Computed values

[ωB97M(2)//PBE0-D3(BJ)] gas-phase reaction GaI3 + H2O → GaI2(OH) + HI (remark: not checked against measurements): reaction enthalpy ΔHr at T = 298 K = 67.6 kJ mol⁻¹
[rev-vdW-DF2] Mo((CH3)3CN)2(HN(CH3)2)(N(CH3)2)(NH2) adsorbed on Mo/N-terminated β-Mo2N(001) (remark: some starts fell apart, so it may be short-lived): nearest-neighbour distance from adsorbate Mo to surface Mo = 2.79 angstrom, d(N_ads–Mo_surf), shortest = 2.04 angstrom, maximum C-C bond length within the adsorbate = 1.56 angstrom, longest Mo–N bond in the adsorbed species = 2.57 angstrom, longest C–N bond in the adsorbed species = 1.49 angstrom